Computed values

| compound | space group | theory | result |
|---|---|---|---|
| monoclinic Ca2HfTiN4 | P2/m | r²SCAN | single-crystal elastic constant C46 4.1 GPa |
| tetragonal Sc2NiAu3 | P4mm | r²SCAN | mean ε2 over 800–2500 nm (interband only, no Drude term) 15 |
| rhombohedral CsRb2SbI6 | R3 | r2SCAN+rVV10 | E_hull 76 meV/atom; cohesion energy 2.54 eV/atom; density ρ 3.85 g/cm3; ΔH_f (incl. SOC) -1.133 eV/atom |
| orthorhombic Ag2CuF5 | Pbam | r2SCAN+U | Drude plasma energy ħΩ_p 0.89 eV; r.m.s. Fermi speed 0.98 ×10⁵ m/s; product of electrical resistivity ρ and carrier mean free path λ 71.7 ×10⁻¹⁶ Ω m²; lowest plasma frequency ω_p 0.58 eV; highest plasma frequency ω_p in any direction 1.27 eV; electrical resistivity times electron mean free path (ρ·λ) for transport along the best axis 38.2 ×10⁻¹⁶ Ω m² |